r2SCAN gives Ge-substituted Pca2₁ ZrO$_{2}$, 3.12% of cation sites (zero external stress, one special quasi-random Zr$_{31}$GeO$_{64}$ cell, domain-wall-free switching with interchange of the spacer and polar layers) (remark: the same calculation in r2SCAN+rVV10 missed its lab check; real films switch at far lower fields) an intrinsic coercive field from the path's steepest slope (forward) of 8.3 MV/cm and an intrinsic coercive field from the path's steepest slope (backward) of 8.1 MV/cm.
PBEsol gives polar orthorhombic (Pca21) HfO2 with Ti on 6.25% of the cation sites ((111) film at +2% biaxial strain, one quasi-random Hf30Ti2O64 cell, uniform polarization reversal with the polar and spacer layers swapping roles) (remark: the same calculation in r2SCAN+rVV10 missed its lab check; real films switch at far lower fields) an intrinsic coercive field from the path's steepest slope (forward) of 10.7 MV/cm and an intrinsic coercive field from the path's steepest slope (backward) of 10.8 MV/cm.
PBEsol predicts that wz-Al$_{0.67}$Sc$_{0.33}$N with a cation-site Y concentration of 8.33% ((0001) thin film, in-plane biaxial strain +2%, one Al$_{28}$Sc$_{16}$Y$_{4}$N$_{48}$ quasirandom supercell, homogeneous ferroelectric switching along the path through the planar h-BN-like configuration) (remark: the same calculation in r2SCAN+rVV10 missed its lab check; real films switch at far lower fields) has an intrinsic coercive field from the path's steepest slope (forward) of 10.4 MV/cm and an intrinsic coercive field from the path's steepest slope (backward) of 10.4 MV/cm.
r2SCAN gives ferroelectric orthorhombic (Pca2_1) Hf$_{0.5}$Zr$_{0.5}$O$_{2}$ with 1.56% uncompensated oxygen vacancies (per O site) (zero external stress, one special quasi-random Hf$_{16}$Zr$_{16}$O$_{63}$ cell, domain-wall-free switching with interchange of the spacer and polar layers) (remark: the same calculation in r2SCAN+rVV10 missed its lab check; real films switch at far lower fields) an intrinsic coercive field from the path's steepest slope (forward) of 13.9 MV/cm and an intrinsic coercive field from the path's steepest slope (backward) of 12.2 MV/cm.
r2SCAN predicts that In,Ta-codoped polar orthorhombic ZrO$_{2}$ (Pca2₁) with 6.25% In and 6.25% Ta on the cation sites (zero external stress, one special quasi-random Zr$_{28}$In$_{2}$Ta$_{2}$O$_{64}$ cell, domain-wall-free switching with interchange of the spacer and polar layers) (remark: the same calculation in r2SCAN+rVV10 missed its lab check; another path to the same state is lower; real films switch at far lower fields) has an intrinsic coercive field from the path's steepest slope (forward) of 10.6 MV/cm and an intrinsic coercive field from the path's steepest slope (backward) of 10.5 MV/cm.
LDA gives Sn-substituted Pca2₁ Hf$_{0.5}$Zr$_{0.5}$O$_{2}$, 6.25% of cation sites (zero stress, one Hf$_{15}$Zr$_{15}$Sn$_{2}$O$_{64}$ SQS supercell, coherent switching path through the t-phase) (remark: the same calculation in r2SCAN+rVV10 missed its lab check; real films switch at far lower fields) an intrinsic coercive field from the path's steepest slope (forward) of 13.7 MV/cm and an intrinsic coercive field from the path's steepest slope (backward) of 14.6 MV/cm.
PBEsol gives Gd,Ti-codoped polar orthorhombic (Pca2_1) Hf$_{0.5}$Zr$_{0.5}$O$_{2}$ with Gd on 12.5% and Ti on 6.25% of the cation sites and compensating vacancies on 3.12% of the O sites (cell relaxed to zero stress, single Hf$_{13}$Zr$_{13}$Gd$_{4}$Ti$_{2}$O$_{62}$ SQS, all units switched together through Pbcm, oxygen penetrating the cation planes) (remark: the same calculation in r2SCAN+rVV10 missed its lab check; the polar phase is strongly distorted; real films switch at far lower fields) an intrinsic coercive field from the path's steepest slope (forward) of 15.7 MV/cm and an intrinsic coercive field from the path's steepest slope (backward) of 22.2 MV/cm.
r2SCAN predicts that Ce-substituted Pca2₁ Hf$_{0.25}$Zr$_{0.75}$O$_{2}$, 3.12% of cation sites (zero external stress, one special quasi-random Zr$_{24}$Hf$_{7}$CeO$_{64}$ cell, domain-wall-free switching with interchange of the spacer and polar layers) (remark: the same calculation in r2SCAN+rVV10 missed its lab check; another path to the same state is lower; real films switch at far lower fields) has an intrinsic coercive field from the path's steepest slope (forward) of 13.2 MV/cm and an intrinsic coercive field from the path's steepest slope (backward) of 13.2 MV/cm.
PBEsol predicts that Sc-doped polar orthorhombic Hf$_{0.5}$Zr$_{0.5}$O$_{2}$ (Pca2₁) with Sc on 6.25% of cation sites and charge-compensating vacancies on 1.56% of O sites ((111)-oriented film at 0% epitaxial strain, biaxial, one Hf$_{15}$Zr$_{15}$Sc$_{2}$O$_{63}$ special quasirandom structure, uniform switching in which polar layers become spacers and vice versa) (remark: the same calculation in r2SCAN+rVV10 missed its lab check; real films switch at far lower fields) has an intrinsic coercive field from the path's steepest slope (forward) of 11.6 MV/cm and an intrinsic coercive field from the path's steepest slope (backward) of 10.6 MV/cm.
r2SCAN predicts that wurtzite Al0.67Sc0.33N with La on 8.33% of the cation sites ((0001) film at +3% biaxial strain, one quasi-random Al28Sc16La4N48 cell, uniform polarization reversal through the layered hexagonal structure) (remark: the same calculation in r2SCAN+rVV10 missed its lab check; real films switch at far lower fields) has an intrinsic coercive field from the path's steepest slope (forward) of 16.6 MV/cm and an intrinsic coercive field from the path's steepest slope (backward) of 17.6 MV/cm.
r2SCAN predicts that polar orthorhombic (Pca21) HfO2 with La on 6.25% of the cation sites and F on 3.12% of the anion sites (stress-free, one quasi-random Hf30La2O62F2 cell, uniform polarization reversal with the polar and spacer layers swapping roles) (remark: the same calculation in r2SCAN+rVV10 missed its lab check; real films switch at far lower fields) has an intrinsic coercive field from the path's steepest slope (forward) of 16.2 MV/cm and an intrinsic coercive field from the path's steepest slope (backward) of 8.8 MV/cm.
r²SCAN+rVV10 gives wz-AlN with a cation-site In concentration of 16.7% ((0001) thin film, in-plane biaxial strain +3%, one Al$_{40}$In$_{8}$N$_{48}$ quasirandom supercell, homogeneous ferroelectric switching along the path through the planar h-BN-like configuration) (remark: this method missed its lab check; real films switch at far lower fields) an intrinsic coercive field from the path's steepest slope (forward) of 28.5 MV/cm and an intrinsic coercive field from the path's steepest slope (backward) of 28.4 MV/cm.
LDA predicts that Al,Ta-codoped polar orthorhombic HfO$_{2}$ (Pca2₁) with 3.12% Al and 3.12% Ta on the cation sites (zero external stress, one special quasi-random Hf$_{30}$AlTaO$_{64}$ cell, domain-wall-free switching with interchange of the spacer and polar layers) (remark: the same calculation in r2SCAN+rVV10 missed its lab check; real films switch at far lower fields) has an intrinsic coercive field from the path's steepest slope (forward) of 17.2 MV/cm and an intrinsic coercive field from the path's steepest slope (backward) of 17.6 MV/cm.
LDA predicts that Ce-doped HfO$_{2}$ in the polar Pca2₁ phase, 12.5% of cation sites, with the dopants aggregated on neighbouring sites (unclamped Hf$_{28}$Ce$_{4}$O$_{64}$ supercell, homogeneous polarization inversion via centrosymmetric Pbcm, O shifting across the cation planes) (remark: the same calculation in r2SCAN+rVV10 missed its lab check; real films switch at far lower fields) has an intrinsic coercive field from the path's steepest slope (forward) of 18.6 MV/cm and an intrinsic coercive field from the path's steepest slope (backward) of 19.1 MV/cm.
r²SCAN+rVV10 gives AlN (wurtzite, P6_3mc) ((0001) film, +3% biaxial strain, homogeneous polarization switching via the h-BN-like structure) (remark: this method missed its lab check; real films switch at far lower fields) an intrinsic coercive field from the path's steepest slope (forward) of 25.0 MV/cm and an intrinsic coercive field from the path's steepest slope (backward) of 24.9 MV/cm.
r2SCAN predicts that Ba-doped polar orthorhombic ZrO$_{2}$ (Pca2₁) with Ba on 3.12% of cation sites and charge-compensating vacancies on 1.56% of O sites ((111)-oriented film at +2% epitaxial strain, biaxial, one Zr$_{31}$BaO$_{63}$ special quasirandom structure, uniform switching in which polar layers become spacers and vice versa) (remark: the same calculation in r2SCAN+rVV10 missed its lab check; real films switch at far lower fields) has an intrinsic coercive field from the path's steepest slope (forward) of 6.6 MV/cm and an intrinsic coercive field from the path's steepest slope (backward) of 6.3 MV/cm.